Calculated properties

1. Mg-Co-Ni-In compound MgCoNiIn (#216): HSE (remark: doubtful: it includes the strain energy of another functional's geometry) formation enthalpy -0.18 eV per atom